Calculated properties

BeZnTe2 (#31); DFT (r2SCAN); net magnetization 0.00 μ_B/atom
AlGeTe (P-3m1); hybrid DFT (HSE06); theoretical direct band gap 1.43 eV; theoretical Eg (with SOC) 1.13 eV
ScHf2NbC3N (R3m); DFT (r2SCAN); V/N 11.9 Å^3/atom
InFe15CaSi15O48 (#1); r2SCAN+U; shear modulus 45 GPa; E-modulus 117 GPa